DFT results

Hf incorporated on the Ti sublattice in GeO₈TiZr₂ (space group C222) (on 1 of 4 sublattice sites) was studied in hybrid DFT (HSE06) (remark: doubtful: it includes the strain energy of another functional's geometry), where its substitution energy E_sub equals -1.24 eV.